First-principles data

When NH3 adsorbed on H-terminated Si(111), with one H on each top Si atom (coverage 0.87 per nm², intact) is calculated with RPA@PBEsol//r2SCAN+rVV10 (remark: not checked against measurements), the adsorption energy (negative if bound) is -0.06 eV.
We ran rev-vdW-DF2 on Ru(acac)3 adsorbed on Mo(110), with half a layer of O in threefold hollows (2×1) (coverage 0.55 per nm², intact) (remark: not checked against measurements; partly dissociated, with a bond stretched by over 18%) and found that its adsorption energy (negative if bound) is -1.63 eV.
When HCHO/Co(0001) is calculated with RPBE//rev-vdW-DF2 (remark: the same calculation in rev-vdW-DF2 missed its lab check), the adsorption energy E_ads (negative = bound) is -0.25 eV and the formation energy taking CH4(g), H2O(g) and H2(g) as reference states is 2.12 eV.
When acetic acid adsorbed on amorphous HfO2 with 6.7 F per nm² (coverage 0.84 per nm², intact) is calculated with ωB97M-V//r2SCAN+rVV10 (remark: not checked against measurements; one small patch, and a learned potential made the glass; the surface is metastable, as it has a lower form; at best metastable, as a reacted form is lower in r2SCAN+rVV10; a bond of the surface opens), the adsorption energy (negative if bound) is -1.58 eV.
We ran ωB97M-V//r2SCAN+rVV10 on octafluorocyclobutane adsorbed on β-Si3N4(0001) with 6.0 F and 6.0 NH per nm² (coverage 0.67 per nm², intact) (remark: not checked against measurements) and found that its adsorption energy (negative if bound) is -0.50 eV.
When SiH3(NMe2) adsorbed on Ru(0001), with a quarter layer of O in hcp hollows (2×2) (coverage 0.99 per nm², intact) is calculated with rev-vdW-DF2 (remark: not checked against measurements; at best metastable, as a reacted form is lower in r2SCAN+rVV10), the adsorption energy (negative if bound) is -1.09 eV.
When Si(OEt)4 adsorbed on a free sheet of graphene (coverage 0.77 per nm², intact) is calculated with rev-vdW-DF2//r2SCAN+rVV10 (remark: not checked against measurements), the adsorption energy (negative if bound) is -0.71 eV.
When In(NMe2)3 adsorbed on amorphous InGaZnO4 with 6.9 OH per nm² (coverage 0.86 per nm², intact) is calculated with HSE06-D3//r2SCAN+rVV10 (remark: not checked against measurements; one small patch, and a learned potential made the glass; counts from the monomer, though the vapour can be largely dimers; the surface is metastable, as it has a lower form), the adsorption energy (negative if bound) is -3.16 eV.
When SiO adsorbed on Ni/Si-terminated NiSi(111) is calculated with rev-vdW-DF2 (remark: this method missed its lab check), the adsorption energy E_ads (negative = bound) is -3.12 eV and the formation energy taking H2O(g), SiH4(g) and H2(g) as reference states is -1.82 eV.
When NH3 adsorbed on bare α-quartz SiO2(0001), closed by siloxane bridges (coverage 0.70 per nm², intact) is calculated with RPA+rSE@PBEsol//r2SCAN+rVV10 (remark: not checked against measurements), the adsorption energy (negative if bound) is -0.19 eV.
When SiH4 adsorbed on Ge(100)-(2×1), with one H on each dimer atom (coverage 0.78 per nm², intact) is calculated with RPA@PBEsol//r2SCAN+rVV10 (remark: not checked against measurements), the adsorption energy (negative if bound) is -0.17 eV.
We ran rev-vdW-DF2//r2SCAN+rVV10 on the H adatom on AlN(0001) with 0.75 ML OH and 0.25 ML H2O (per top-layer Al atom) (coverage 1.00 per nm²) (remark: not checked against measurements; a self-trapped state could be lower; the gap nearly closes, so it's sensitive to the cell and method; the slab has an unscreened polarization field; the surface is metastable, as it has a lower form; a bond of the surface opens) and found that its adsorption energy (negative if bound) is -0.91 eV and its Ead referenced to 0.5 H2 is 1.52 eV.